GeSn₂N₄ (P2₁/m, monoclinic), (010) surface, 8.3 Å film by SevenNet-l3i5 (machine-learned potential) → surface energy σ 1.44 J m-2